r2SCAN run on MgSnO2 (space group P4/nmm) finished: calculated bandgap energy = 2.30 eV